First-principles data

dissociative electron attachment to gas-phase W(CO)(N2) producing W(N2)⁻ and CO by ωB97M-V//ωB97X-D3(BJ) (remark: not checked against measurements; a ground state's spin is unsure; spin-contaminated) => thermodynamic energy threshold E_thr at 0 K 0.18 eV
gas-phase ion-pair formation e⁻ + Zr(OMe)4 → Zr(OMe)3⁺ + OCH3⁻ + e⁻ by PBE0-D3(BJ)//ωB97X-D3(BJ) (remark: not checked against measurements) => thermodynamic energy threshold E_thr at 0 K 9.14 eV
gas-phase dissociative ionization e⁻ + IrCp(CO)2 → IrCp(CO) + CO⁺ + 2 e⁻ by B2GP-PLYP-D3(BJ)//ωB97X-D3(BJ) (remark: not checked against measurements; a ground state's spin is unsure) => thermodynamic energy threshold E_thr at 0 K 17.26 eV
the gas-phase dissociative ionization e⁻ + TeCl(SH) → TeCl⁺ + SH + 2 e⁻ by CCSD(T)//ωB97X-D3(BJ) (remark: not checked against measurements) => thermodynamic energy threshold E_thr at 0 K 11.03 eV
gas-phase negative ion formation via e⁻ + TaF2Cl3 → TaF2Cl2 + Cl⁻ by ωB97M-V//ωB97X-D3(BJ) (remark: not checked against measurements) => thermodynamic energy threshold E_thr at 0 K 0.35 eV
electron-induced cleavage of a free Ir(CO)4 molecule into neutral Ir(CO)3, the CO⁺ fragment ion and 2 outgoing electrons by ωB97M-V//ωB97X-D3(BJ) (remark: not checked against measurements) => thermodynamic energy threshold E_thr at 0 K 15.53 eV
the gas-phase dissociative electron attachment e⁻ + Se(NH2) → Se + NH2⁻ by PBE0-D3(BJ)//ωB97X-D3(BJ) (remark: not checked against measurements) => thermodynamic energy threshold E_thr at 0 K 2.26 eV
gas-phase negative ion formation via e⁻ + Ru(O)H → RuO + H⁻ by B2GP-PLYP-D3(BJ)//ωB97X-D3(BJ) (remark: not checked against measurements) => thermodynamic energy threshold E_thr at 0 K 2.17 eV
gas-phase electron-impact dissociative ionization e + MoBr2(CO) → MoBr2⁺ + CO + 2e by ωB97M-V//ωB97X-D3(BJ) (remark: not checked against measurements) => thermodynamic energy threshold E_thr at 0 K 9.57 eV
gas-phase negative ion formation via e⁻ + InOI → InO + I⁻ by PBE0-D3(BJ)//ωB97X-D3(BJ) (remark: not checked against measurements) => thermodynamic energy threshold E_thr at 0 K -0.81 eV
gas-phase dissociative electron attachment e⁻ + InMeI2 → InI2⁻ + CH3 by PBE0-D3(BJ)//ωB97X-D3(BJ) (remark: not checked against measurements) => thermodynamic energy threshold E_thr at 0 K -0.79 eV
gas-phase ion-pair formation e⁻ + Si(vinyl)Cl3 → SiCl3⁻ + C2H3⁺ + e⁻ by r2SCAN-D4//ωB97X-D3(BJ) (remark: not checked against measurements) => thermodynamic energy threshold E_thr at 0 K 10.00 eV
the gas-phase dissociative ionization e⁻ + MoS2 → MoS + S⁺ + 2 e⁻ by r2SCAN-D4//ωB97X-D3(BJ) (remark: not checked against measurements) => thermodynamic energy threshold E_thr at 0 K 15.13 eV
gas-phase dissociative electron attachment e⁻ + HNEtMe → C2H5⁻ + NHMe, parent molecule: ethylmethylamine by CCSD(T)//ωB97X-D3(BJ) (remark: not checked against measurements) => thermodynamic energy threshold E_thr at 0 K 3.68 eV
gas-phase DI channel e⁻ + AlCl3(OH2) → 2e⁻ + AlCl2(OH2)⁺ + Cl by ωB97M-V//ωB97X-D3(BJ) (remark: not checked against measurements) => thermodynamic energy threshold E_thr at 0 K 11.52 eV
the gas-phase dissociative ionization e⁻ + CoF(CO) → CoF⁺ + CO + 2 e⁻ by ωB97M-V//ωB97X-D3(BJ) (remark: not checked against measurements) => thermodynamic energy threshold E_thr at 0 K 10.37 eV
gas-phase electron-impact dissociative ionization Ru(allyl) + e⁻ → Ru⁺ + allyl + 2e⁻ by B2GP-PLYP-D3(BJ)//ωB97X-D3(BJ) (remark: not checked against measurements; an atom's spin-orbit lowering may be too small) => thermodynamic energy threshold E_thr at 0 K 10.03 eV
gas-phase dissociative ionization e⁻ + Si(nPr)Cl2 → Si(nPr)Cl⁺ + Cl + 2 e⁻ by CCSD(T)//ωB97X-D3(BJ) (remark: not checked against measurements) => thermodynamic energy threshold E_thr at 0 K 11.61 eV
gas-phase dissociative ionization e⁻ + GaBr3(NCMe) → GaBr3⁺ + MeCN + 2 e⁻, NCMe: acetonitrile by ωB97M-V//ωB97X-D3(BJ) (remark: not checked against measurements) => thermodynamic energy threshold E_thr at 0 K 11.20 eV
TaH2 + H⁺ + 2e⁻ channel in the electron ionization of gas-phase TaH3 by r2SCAN-D4//ωB97X-D3(BJ) (remark: not checked against measurements; a ground state's spin is unsure) => thermodynamic energy threshold E_thr at 0 K 16.72 eV
gas-phase dissociative electron attachment e⁻ + EtCHO → CH3CHCHO⁻ + H, parent molecule: propanal by PBE0-D3(BJ)//ωB97X-D3(BJ) (remark: not checked against measurements) => thermodynamic energy threshold E_thr at 0 K 2.15 eV
gas-phase dissociative ionization e⁻ + InPhCl2 → InPhCl + Cl⁺ + 2 e⁻ by r2SCAN-D4//ωB97X-D3(BJ) (remark: not checked against measurements) => thermodynamic energy threshold E_thr at 0 K 16.92 eV
gas-phase ion-pair formation e⁻ + AlF3(py) → AlF2(py)⁺ + F⁻ + e⁻, py: pyridine by PBE0-D3(BJ)//ωB97X-D3(BJ) (remark: not checked against measurements) => thermodynamic energy threshold E_thr at 0 K 9.31 eV
Br atom elimination from TaCl3Br2 upon gas-phase electron capture to leave the TaCl3Br⁻ anion by ωB97M-V//ωB97X-D3(BJ) (remark: not checked against measurements; far from the other functionals; a ground state's spin is unsure) => thermodynamic energy threshold E_thr at 0 K 0.71 eV
dipolar dissociation (DD) channel e⁻ + PFBr2 → F⁻ + [PBr2]⁺ + e⁻ (gas phase) by PBE0-D3(BJ)//ωB97X-D3(BJ) (remark: not checked against measurements) => thermodynamic energy threshold E_thr at 0 K 9.98 eV
gas-phase negative ion formation via e⁻ + H2NO → HNO + H⁻ by ωB97M-V//ωB97X-D3(BJ) (remark: not checked against measurements) => thermodynamic energy threshold E_thr at 0 K 2.02 eV
gas-phase dissociative electron attachment e⁻ + P(tBu) → P⁻ + tBu by PBE0-D3(BJ)//ωB97X-D3(BJ) (remark: not checked against measurements) => thermodynamic energy threshold E_thr at 0 K 1.63 eV
gas-phase dissociative ionization e⁻ + HiPr-fmd → CH3CHNCHNHCH(CH3)2⁺ + CH3 + 2 e⁻, parent molecule: N,N'-diisopropylformamidine by B2GP-PLYP-D3(BJ)//ωB97X-D3(BJ) (remark: this method's mean absolute error is over its lab check's limit) => thermodynamic energy threshold E_thr at 0 K 8.64 eV
the gas-phase dissociative ionization e⁻ + n-C4H10 → nBu⁺ (rearranged) + H + 2 e⁻, parent molecule: butane by CCSD(T)//ωB97X-D3(BJ) => thermodynamic energy threshold E_thr at 0 K 11.42 eV
the gas-phase dissociative ionization e⁻ + SnMe2Br → SnMeBr + CH3⁺ + 2 e⁻ by PBE0-D3(BJ)//ωB97X-D3(BJ) (remark: not checked against measurements) => thermodynamic energy threshold E_thr at 0 K 11.39 eV
the gas-phase dissociative ionization e⁻ + PhEt → CH2Ph + CH3⁺ + 2 e⁻, parent molecule: ethylbenzene by PBE0-D3(BJ)//ωB97X-D3(BJ) => thermodynamic energy threshold E_thr at 0 K 13.19 eV
GaI + F⁺ + 2e⁻ channel in the electron ionization of gas-phase GaFI by CCSD(T)//ωB97X-D3(BJ) (remark: not checked against measurements) => thermodynamic energy threshold E_thr at 0 K 20.59 eV